When the (10-10) surface of Ta2AlC MAX phase in P63/mmc (10.6 Å film) is calculated with r2SCAN, the vacuum work function is 4.22 eV.

When AgBS2 (001) in No. 15 (6.9 Å thick film) is calculated with r2SCAN, the surface energy is 0.33 J m-2.

When Ti3Rh in No. 63 is calculated with rVV10, the theoretical electronic band gap is 0.00 eV.

We ran HSE03 on YAu2Al4Si in No. 129 and found that its mean density of states in a window of roughly ±0.4 eV centred on EF is 0.193 states/eV per atom.

We ran MS-PBEl on Zr4VN4 in I4/m (remark: doubtful: it includes the strain energy of another functional's geometry) and found that its formation enthalpy is -1.41 eV/atom.

When substitutional indium on the germanium site (site 1 of 2) in Mn3Fe3Ge2 in No. 187 (1-in-6 replacement) is calculated with HSE06 (remark: doubtful: the cells may be in different spin or electronic states, so their differences needn't come from the stated change), the mean density of states in a window of roughly ±0.4 eV centred on EF is 0.327 states/eV per atom, the spin polarization near the Fermi level is -22.38 %, the total spin moment per cell is 60.2 μB and the maximum local spin moment is 3.910 μB.

When BaCu2Sb2Se6 (010) in No. 2 (13.6 Å thick film) is calculated with HSE06, the surface energy is 0.06 J m-2.

When Ta2NiGe (100) in No. 11 (9.6 Å thick film) is calculated with HSE06, the mean density of states in a window of roughly ±0.2 eV centred on EF is 0.486 states/eV per atom.

When MgAg3Ga3 (11-20) in No. 166 (8.3 Å thick film) is calculated with r2SCAN (remark: doubtful), the mean density of states in a window of roughly ±0.2 eV centred on EF is 0.308 states/eV per atom.

When Pd3In2Sb (110) in No. 63 (12.2 Å thick film) is calculated with LDA, the mean density of states in a window of roughly ±0.2 eV centred on EF is 0.487 states/eV per atom.

When a neutral nitrogen monovacancy (site 8 of 8) in Sc4InGa3N8 in No. 156 (48 atoms per supercell) is calculated with r2SCAN, the average outward relaxation of the first-neighbor shell around the defect is -0.076 Å and the displacement d_max of the most displaced host atom is 0.242 Å.

When In7GaSe5S3 in No. 6 is calculated with HISS, the theoretical electronic band gap is 1.73 eV.

When substitutional phosphorus on the nitrogen site (2-fold site) in AgC2N2H4S in No. 2 (1-in-12 replacement) is calculated with r2SCAN (remark: doubtful: the cell isn't fully relaxed), the energy of substitution is 1.45 eV.

We ran HISS on NbVC (010) in No. 12 (7.5 Å thick film) and found that its vacuum work function is 3.26 eV.

We ran HSE06 on N substituting for O (site 2 of 5) in SiO2 in Cmc21 (1 in 16) and found that its a-axis length is 8.753 Å, its b-axis length is 10.25 Å, its unit cell dimension c is 8.759 Å, its mean dopant-site bond length (CN = 2) is 1.702 Å and its per-atom volume change ΔV/V0 is -0.158 %.

We ran SOGGA on ordered Hf0.2Zr0.8Zn (110) in No. 123 (4.6 Å thick film) (remark: doubtful: it includes the strain energy of another functional's geometry) and found that its surface energy is 2.03 J m-2.